formula	theory	remark	work of separation W_sep [J/m^2]
hexagonal Ti(0001) deposited on GaSe(0001) (P6₃/mmc), lattice match 2	r²SCAN+rVV10	this method failed a lab check: work of separation	1.97
rhombohedral Zr₃O(0001) deposited on rhombohedral Al₂O₃(0001)	r²SCAN+rVV10	this method failed a lab check: work of separation	1.83